Computed values

A Mg_Li center in LiMnO4 (Cmcm) (1 in 8) was studied in AM05, where its calculated largest energy gap near the Fermi level equals 1.538 eV and its calculated ε(lowest unoccupied) − ε(highest occupied) equals 0.000 eV.